Simulation summary

Q: What does hybrid DFT (HSE06) give for a Br substitutional on P in c-BP (remark: unreliable, as a larger cell changes the relaxation energy greatly)?
A: The structural relaxation energy after a defect of charge +2 captures an electron is 0.16 eV and the mean phonon energy Eph for capture of an electron by the +2 charge state is 69 meV.

Q: What does DD-r2SCAN give for Ge on Si's site next to Zn on Si's site in diamond cubic Si [Fd-3m] (net spin 1 μB at charge -1 and 0 μB at charge -2) (remark: such values missed their lab check)?
A: The lattice relaxation energy in charge state -1, starting from the relaxed structure of charge state -2 is 0.12 eV, the Huang–Rhys factor in charge state -1, starting from the geometry of charge state -2 is 5.1, the effective vibrational quantum ħΩ at charge -1 along the generalized coordinate Q between charge states -1 and -2 is 23 meV, the lattice relaxation energy in charge state -2, starting from the relaxed structure of charge state -1 is 0.16 eV, the Huang–Rhys factor in charge state -2, starting from the geometry of charge state -1 is 6.0 and the effective vibrational quantum ħΩ at charge -2 along the generalized coordinate Q between charge states -1 and -2 is 27 meV.

Q: What does transition-state theory on HSE06-D3(BJ)//r2SCAN+rVV10 give for the reaction C2H5* → H* + C2H4(g) (β-hydride elimination; the group's β H atom goes to a surface P atom that is bonded to its site) at two bonded surface atoms (Ga-C2H5 and bare P) on otherwise clean GaP(110) surface (1.25 nm² surface cell) (remark: not checked against measurements)?
A: The decadic logarithm of the kinetic constant for passing over the barrier, k in s⁻¹, at 400 °C is 4.9, the decadic logarithm of the kinetic constant for passing over the barrier, k in s⁻¹, at 550 °C is 6.3 and the decadic logarithm of the kinetic constant for passing over the barrier, k in s⁻¹, at 700 °C is 7.3.

Q: What does DFT (r2SCAN) give for GaSb [F-43m] (in uniaxial strain normal to (100), lateral lattice held) (remark: not checked against measurements)?
A: The uniaxial-strain ideal strength σ_ideal at the first Cauchy stress maximum is 13.8 GPa, the ε_eng at peak tensile stress is 33 % and the ideal strength divided by the uniaxial-strain modulus is 0.161.

Q: What does PBE0-D3(BJ)/SMD//B3LYP-D4 with 12 explicit outer waters give for the conversion of aqueous [Hg(NO₃)(H₂O)₅]⁺ and NO₃⁻ into dissolved [Hg(NO₃)₂(H₂O)₄] plus H₂O (ligand, in any protonation state: nitrate) (remark: the same calculation in ωB97M-V/SMD missed its lab check; the method's mean absolute error on like measurements is 3.3 log units)?
A: The log K for binding at 25 °C is -0.1.

Q: What does r2SCAN+rVV10 give for a cluster of 2 Pd atoms on a MoTe₂ monolayer (lowest-energy structure found, unreacted with the surface) (remark: this method missed its lab check)?
A: The island binding energy per atom with respect to well-separated adatoms (> 0 if bound) is -0.09 eV, the binding energy of one atom to the rest of the adsorbed cluster, relative to an isolated adatom (positive if bound) is -0.19 eV and the average energy per atom needed to remove all atoms of the cluster from the surface to vacuum as free atoms is 2.77 eV.

Task: estimate the hybrid DFT (HSE06) result for polar orthorhombic (Pca21) Hf₀.₅Zr₀.₅O₂ with Ge on 3.12% of the cation sites and Ce on 3.12% of the cation sites (zero stress, single Hf₁₅Zr₁₅GeCeO₆₄ SQS, single domain, axis 1 ∥ long axis, axis 3 ∥ P (fluorite reference)) (remark: not checked against measurements).
Answer: piezoelectric modulus e33 -1.46 C/m2, piezoelectric modulus e31 -2.14 C/m2, piezoelectric modulus e32 -1.61 C/m2, piezoelectric modulus e15 -0.37 C/m2 and piezoelectric modulus e24 0.67 C/m2

Q: What does TASK on r2SCAN+rVV10 geometries give for a polar Pca2_1 Hf₀.₅Zr₀.₅O₂(001) slab between the Ta faces of two TaN(111) electrodes shorted together (8 cation planes thick, ordered alloy, rock-salt TaN strained to fit the film, abrupt single-domain model, polarization counted from cubic fluorite, with 1/2 O added and 1/2 H added for each outermost cation at its top interface, polarized away from the top interface) (remark: the same calculation in HSE06 missed its lab check; an electrode reconstructed)?
A: The n-type SBH (polarization away from the interface) is 0.45 eV, the EC − EF at the interface that the polarisation points towards is 2.12 eV, the hole Schottky barrier height with polarization pointing away from the interface is 4.92 eV and the EF − EV at the interface that the polarisation points towards is 3.25 eV.

Task: estimate the harmonic transition-state theory on optB88-vdW//rev-vdW-DF2 result for CHCHCCHCH(a) → CHCHCCHC(a) + H(a) on the Rh(100) facet (remark: the same calculation in rev-vdW-DF2 missed its lab check on barriers).
Answer: 200 °C forward rate constant, log10(k/s⁻¹) 3.0, 300 °C forward rate constant, log10(k/s⁻¹) 4.8, 400 °C forward rate constant, log10(k/s⁻¹) 6.1 and log₁₀(k_−1/s⁻¹), reverse step, per site with θ = 1 for each reacting adsorbate, T = 300 °C 7.4

Task: estimate the LC-ωPBE-D3(BJ)/SMD//B3LYP-D4 result for HF-mediated Sn–O bond scission in aqueous Sn(CH₃)(OH)₂-OSn(OH)₂CH₃ (a molecular model of a tin-oxo photoresist) (3 additional explicit water molecules, 1 M etchant, pathway in which the metal first binds the incoming group) (remark: this method missed its lab check; the change with temperature is unreliable; the metal has fewer neighbors than in many solids, so may react far more easily than its film; the metal may hold too few waters; ωB97M-V's barriers on metals are below measured ones; forms with a further bridge, which can be much lower, were left out).
Answer: per-bond log10 TST rate (rate in s⁻¹) for 1 M etchant at T = 80 °C 8.9

Task: estimate the rev-vdW-DF2 result for pyridine adsorbed on bare tetragonal W2N(001), of the β-Mo2N type (intact molecule, surface coverage 0.68 nm^-2) (remark: the same calculation in r2SCAN+rVV10 missed its lab check; the surface is metastable, as it has a lower form).
Answer: ΔE_ads (negative means binding) -3.44 eV

Task: estimate the hybrid DFT (HSE06) result for an oxygen divacancy in monoclinic HfO₂ [P2₁/c] (first O site 4-coordinate by Hf, mean 2.20 Å, second O site 4-coordinate by Hf, mean 2.20 Å, spin-only moments 0 μB (charge -2) and 1 μB (charge -3)) (remark: the spin is unsure; the host also self-traps holes; such energies were too low in their lab check).
Answer: vertical emission energy for radiative capture of a hole by the defect in charge state -3 5.08 eV

Task: estimate the DD-r2SCAN result for a W substitutional on Ti in rutile (TiO₂) (spin-polarized, total moment 1 μB at charge state +1 and 2 μB at charge state 0) (remark: depends on the cell's size).
Answer: mass-weighted atomic displacement between the relaxed +1 and 0 charge states 1.57 amu^½ Å and largest atomic displacement between the +1 and 0 charge states 0.09 Å

Task: estimate the r2SCAN+rVV10 result for initially bare α-Al2O3(1-102), after replacing 12.3 O per nm² by S (1.22 nm² surface cell) (remark: a rebuilt layer, which a real surface needn't reach; from a provisional projection).
Answer: average ICOHP of the S-Al bonds for added S coordinated to 3 Al -4.84 eV and average covalent bond order ICOBI between S and Al for newly added S bonded to 3 Al 0.66

Q: What does r2SCAN+rVV10 give for a C atom (in C10H10LaO3; bonded to H, 2 C and La; C-C 1.42 to 1.51 Å, C-La 2.68 Å) of the adsorbed product of the step O-La(C5H5)2* + O3 → O-La(C5H5)(C5H5O3)* (earlier: LaCp3 binds at O-H and loses Cp as CpH) on (101) surface of α-cristobalite SiO₂ with a single-silanol density of 4.9 nm⁻² (adsorbed at an areal density of 0.61/nm²) (remark: the product may have lower forms)?
A: The C–H bond length is 1.09 Å and the z coordinate relative to the highest non-hydrogen atom of the slab without adsorbate is 2.6 Å.

Q: What does LAK ΔSCF on r2SCAN geometries give for an O atom (neighbours In at 2.05 Å (which has 5 O), In at 2.07 Å (6 O), In at 2.13 Å (6 O); 3.35 Å from the defect) at an O vacancy holding one H (charge +1; as H on metal; the missing O was bonded to 2 In and 1 Ga; nearest metals Ga at 2.0 Å, In at 2.3 Å, In at 2.7 Å, Zn at 3.7 Å and Ga at 3.8 Å) in amorphous phase of In-Ga-Zn-O with 10:1:1 cation stoichiometry (remark: not checked against measurements; a learned potential made the glass; without the cell's charged background, about 0.2 eV higher per unit of positive charge)?
A: The O 1s core-level binding energy shift relative to the O average in the defect-free film is -0.12 eV.